Computed values

| compound | space group | theory | result |
|---|---|---|---|
| BaYMn2S5 | P4/mmm | r2SCAN meta-GGA | average QTAIM atomic volume of Ba 27.4 Å^3; average QTAIM atomic volume of Y 14.6 Å^3; average QTAIM atomic volume of Mn 11.5 Å^3; average QTAIM atomic volume of S 26.8 Å^3 |
| CaAu2F12 | C2 | r²SCAN+rVV10 | average QTAIM atomic volume of Ca 11.9 Å^3; average QTAIM atomic volume of Au 11.3 Å^3; average QTAIM atomic volume of F 14.6 Å^3 |
| Al3ZnFe2 | P4/mmm, #123 | r2SCAN meta-GGA | average QTAIM atomic volume of Fe 19.0 Å^3; average QTAIM atomic volume of Zn 17.2 Å^3; average QTAIM atomic volume of Al 7.2 Å^3 |
| Co3K2S4 | Fddd, #70 | r2SCAN meta-GGA | average QTAIM atomic volume of K 20.7 Å^3; average QTAIM atomic volume of Co 13.4 Å^3; average QTAIM atomic volume of S 25.7 Å^3 |
| Ba2RuO5 | P4/mmm | r2SCAN meta-GGA | average QTAIM atomic volume of Ba 24.0 Å^3; average QTAIM atomic volume of Ru 8.9 Å^3; average QTAIM atomic volume of O 14.4 Å^3 |
| Pu3NpBa4O12 | R-3, #148 | r²SCAN+U | average QTAIM atomic volume of Ba 24.4 Å^3; average QTAIM atomic volume of Np 16.1 Å^3; average QTAIM atomic volume of Pu 15.8 Å^3; average QTAIM atomic volume of O 15.1 Å^3 |
| NiCo3Y2P4 | P-4m2, #115 | r2SCAN meta-GGA | average QTAIM atomic volume of Y 13.6 Å^3; average QTAIM atomic volume of Co 11.6 Å^3; average QTAIM atomic volume of Ni 12.2 Å^3; average QTAIM atomic volume of P 16.1 Å^3 |
| CuSr2H6 | I4/mmm, #139 | r2SCAN meta-GGA | average QTAIM atomic volume of Sr 17.7 Å^3; average QTAIM atomic volume of Cu 13.2 Å^3; average QTAIM atomic volume of H 8.7 Å^3 |
| YPdSi2 | Pnma | r2SCAN meta-GGA | average QTAIM atomic volume of Y 15.2 Å^3; average QTAIM atomic volume of Pd 19.9 Å^3; average QTAIM atomic volume of Si 17.8 Å^3 |
| Mo13Cr3 | Amm2 | r2SCAN meta-GGA | average QTAIM atomic volume of Mo 15.8 Å^3; average QTAIM atomic volume of Cr 12.2 Å^3 |
| Cu6Ba2As5 | I4/mmm, #139 | r2SCAN meta-GGA | average QTAIM atomic volume of Ba 26.0 Å^3; average QTAIM atomic volume of Cu 13.9 Å^3; average QTAIM atomic volume of As 24.0 Å^3 |
| Sr4OF6 | P42/nmc | r2SCAN meta-GGA | average QTAIM atomic volume of Sr 17.3 Å^3; average QTAIM atomic volume of O 22.5 Å^3; average QTAIM atomic volume of F 16.8 Å^3 |
| Ga4Ir3MnCa2 | P-4m2, #115 | r2SCAN meta-GGA | average QTAIM atomic volume of Ca 13.2 Å^3; average QTAIM atomic volume of Mn 14.3 Å^3; average QTAIM atomic volume of Ir 26.4 Å^3; average QTAIM atomic volume of Ga 15.5 Å^3 |
| Bi3Ca2Sr3 | P6_3/mcm, #193 | r²SCAN+rVV10 | average QTAIM atomic volume of Sr 24.0 Å^3; average QTAIM atomic volume of Ca 16.5 Å^3; average QTAIM atomic volume of Bi 56.2 Å^3 |
| FeCoNi4S8 | F-43m, #216 | r2SCAN meta-GGA | average QTAIM atomic volume of Ni 9.5 Å^3; average QTAIM atomic volume of Co 12.4 Å^3; average QTAIM atomic volume of Fe 12.0 Å^3; average QTAIM atomic volume of S 19.6 Å^3 |
| Al8Au4CaSi | I4/mmm, #139 | r2SCAN meta-GGA | average QTAIM atomic volume of Ca 14.0 Å^3; average QTAIM atomic volume of Au 37.5 Å^3; average QTAIM atomic volume of Al 8.1 Å^3; average QTAIM atomic volume of Si 30.0 Å^3 |